DFT results

Formula & System & Theory & Remark & ΔG(separated reactants → reactant complex) at 25 °C [kJ mol⁻¹] & Relative Gibbs energy of TS1 (Si-O formation, 25 °C, separated reactants taken as zero) [kJ mol⁻¹] & ΔG(separated reactants → intermediate adduct) at 25 °C [kJ mol⁻¹] & Gibbs free energy of TS2 (Ge–O bond formation, Si–Ge and O–O bond cleavage) relative to the separated reactants at 25 °C [kJ mol⁻¹] & G$_{rel}$ of the product complex (25 °C, reference: infinitely separated reactants) [kJ mol⁻¹] \\
\hline
Si–Ge oxidation reaction between HO$_2$⁻ and the SiH$_2$(GeH$_3$)–GeH$_3$ molecular cluster model of SiGe in aqueous solution & microsolvated by 3 additional H2O, c(etchant) = 1 mol/L, oxidation in multiple steps & DLPNO-CCSD(T)/CBS//B3LYP-D4 plus ωB97M-V/SMD solvation & this method missed its lab check & 22.9 & 34.5 & 17.2 & 44.7 & -421.8 \\